We ran DFT-r2SCAN on P on Si's site with added H near the interface of HfO2 on Si(001) (0.4 Å into the Si from interface 1, the upper (001) face of Si against HfO2) (remark: one site in one model; includes a wider rearrangement of the stack; not checked against measurements) and found that its hydrogen binding energy relative to its interstitial position 7.9 Å into the silicon (Fermi energy at the centre of the Si band gap, positive if favourable) is 1.32 eV and its binding energy E<sub>b</sub> vs. H_i located 7.9 Å into the Si (E<sub>F</sub> at the Si CBM, positive = bound) is 2.17 eV.